DFT results

Task: estimate the r2SCAN+SOC result for a (101̄0) slab of AlCu₃La₂ (No. 194) (14.4 Å film).
Answer: density of states within about 0.2 eV of the Fermi level 0.518 states/eV per atom

Q: What does DFT (r2SCAN) give for a neutral W vacancy (site 3 of 3) in W3Rh5 (Amm2) (32-atom cell)?
A: The mean outward shift of the defect site's first shell of neighbours is -0.017 Å and the largest shift of a host atom is 0.119 Å.

Task: estimate the mBEEF result for the (11-20) surface of YPd2ZnGa2 (P-3m1) (8.5 Å film).
Answer: work function 4.37 eV

Q: What does r2SCAN+D4 give for the (110) surface of Rb2TeO2F4 (C2/m) (15.6 Å film)?
A: The surface energy is 0.27 J/m2.

Task: estimate the DFT (LDA) result for the (11-20) surface of Cs5CuSb2 (R-3m) (12.7 Å film).
Answer: electron affinity 1.16 eV

Q: What does SevenNet-l3i5 (machine-learned potential) give for a Bi substitutional on Te (site 2 of 2) in Al₂CaTe₄ (No. 66) (1 in 16)?
A: The substitution energy is 1.60 eV.

Task: estimate the PET-MAD-S 1.6 (machine-learned potential) result for AlZn₇Ba₂ (No. 115).
Answer: elastic constant C44 30.40 GPa and Poisson's ratio (Hill average) 0.303

Task: estimate the DFT (PBEsol) result for a (100) slab of O'3-sodium nickelate (5.0 Å film).
Answer: surface energy 0.82 J/m2

Task: estimate the DFT (r2SCAN) result for rubidium ozonide (RbO₃) (No. 14) (remark: doubtful: it includes the strain energy of another functional's geometry).
Answer: formation energy -0.61 eV/atom

Task: estimate the r2SCAN+rVV10 result for a (110) slab of RuMnNbTi (No. 216) (4.3 Å film) (remark: doubtful).
Answer: surface energy 2.54 J/m2

Task: estimate the vdW-DF3-opt1 result for Zr3Ti3CoSeS (P-6).
Answer: volume 16.3 Å³/atom

Task: estimate the BEEF-vdW result for FeRu₂Nb (No. 123).
Answer: density of states within about 0.4 eV of the Fermi level 0.853 states/eV per atom, spin polarisation near the Fermi level -37.18 % and largest spin moment on one atom 3.124 μB